Crystal  Symmetry  Functional  Result
F6 Pb2 Zn1  P42/ncm  DFT-r2SCAN  mh* (ab plane) 1.0 m_0
BaGaB4O8(OH)·H2O  C2/c  DFT-r2SCAN  energy separation between the two highest valence bands 0.00 eV